At the r2SCAN on r2SCAN+rVV10 geometries level, a C atom (bonded to H and 2 C, and to Ta of the surface; C-C 1.52 Å, C-surface Ta 2.27 Å) of intact adsorbed Ru(EtCp)2 on bare cubic TaN(100), distorted (coverage 0.65 per nm²) (remark: the thin slab distorts; the surface is metastable, as it has a lower form; a lower magnetic state wasn't used; partly dissociated, with a bond stretched by over 18%; a bond of the surface opens) shows a ground-state Bader charge of C of -0.28 e, a Bader charge on core-ionised C, counting the hole's positive charge of -1.12 e and a Bader electron gain ΔN of the adsorbate in response to core ionization (overestimates the transferred charge) of 0.73.
At the LAK on r2SCAN geometries level, a Ga atom (bonded to 4 O; 3.27 Å from the defect) at interstitial H (charge -1; as H on metal; nearest metals Zn at 1.7 Å, Zn at 1.7 Å, Zn at 3.2 Å, Ga at 3.3 Å and Ga at 3.3 Å) in a-GaZnO (Ga:Zn = 1:1) (remark: such values missed their lab check; a learned potential made the glass; usually not the lowest form at this charge) shows a ⁷¹Ga quadrupolar coupling constant C_Q of 16.0 MHz.